Computed values

r²SCAN gives the (010) surface of Sr2GaSbP in P21/m (8.8 Å film) a valence band maximum below the vacuum level of 4.04 eV.
r2SCAN+rVV10 gives a 2D sheet of rhombohedral SiSbTe3 in R-3 (number of layers: 4) a valence band maximum below the vacuum level of 4.81 eV.